Computed values

* bare InP(110), surface In atom (bonded to 3 P, and to O of the adsorbate; 0.2 Å below the adsorbate-free surface's top heavy atom) beside the adsorbed product of the step MeOH → OMe* + H* (MeOH dissociates at a bond to H), coverage 0.68 per nm²: HSE06 ΔSCF on r2SCAN+rVV10 geometries (remark: its lab check passed, but had no case like this; its calibration, in a metal, may not carry over; the product may have lower forms) core-level In 3d5/2 binding energy (from the vacuum level of the adsorbate-free surface, calibrated to one measured line) 448.86 eV